Simulation summary

crystal, symmetry, method, absorptive part ε2 of the interband dielectric function averaged from 800 to 2500 nm
HfZr2Sn, P4/mmm, r2SCAN, 45
Sc5Pd2Ga5, Immm, r2SCAN, 32
KInGe, P4/nmm, r2SCAN, 3.5
Fe5ZnGa2, I4/mmm, r2SCAN, 42
Hf3Mn2In, P4/mmm, r2SCAN, 23
Sc2AuAlC, P4/mmm, r2SCAN, 27
WCrSi2, P4mm, r2SCAN, 33
Ta2NiIr, I4/mmm, r2SCAN, 36
LaHg3, P63/mmc, r2SCAN, 41
SrSn, Pnma, r2SCAN, 7.1
NiPdSi2, P21/m, r2SCAN, 18
CrSeS, R3m, r2SCAN+rVV10, 12
Cu2CoTe3, C2/m, r2SCAN, 24
CaIrSi2, Cmcm, r2SCAN, 22
La2Rh5B4, Fmmm, r2SCAN, 30
Ca2Zn15Al2, R-3m, r2SCAN, 61